Ge₃Si₂C (space group I4̄m2) was studied in GFN1-xTB (tight binding), where its incompressibility equals 95 GPa.

Within DFT (PBEsol), Al₂S₂Te (space group I4₁md) is found to have a mean clamped-ion dielectric constant of 5.954, a directionally averaged long-wavelength refractive index of 2.440 and a birefringence Δn (ne − no) of -0.060.

Within HSE12s, MoRh (space group P4/mmm) is found to have a lowest zone-centre optic mode frequency (negative when imaginary) of 148.8 cm-1.

PbSi7C8 (space group P-4m2) was studied in DD-RSH-CAM, where its theoretical energy band gap equals 1.6 eV.